Calculated properties

[r²SCAN] Ti2PbO6 in No. 12: axial strain εa (%) at a volume strain of 1% = 0.36, relative change in lattice constant b (%) for a volume expansion of 1% = 0.23, percent change in lattice parameter c per 1% change in volume = 0.41